DFT results

According to hybrid DFT (HSE06), the vacancy-Ge pair (VGa–GeGa) in wurtzite GaN (charge 0, spin 1, about C1 symmetry, nucleus: Ga with 4 N at 1.92 to 1.97 Å, 4.76 Å from the atom with the most spin) has a quadrupole coupling eQVzz/h of ⁶⁹Ga of -13.3 MHz, a field-gradient asymmetry η of 0.48, a net spin on the atom (in its Voronoi cell) of -0.005 electrons, a net s spin on the atom (in its PAW sphere) of -0.006 electrons, a net p spin on the atom (in its PAW sphere) of -0.011 electrons and a net d spin on the atom (in its PAW sphere) of 0.009 electrons.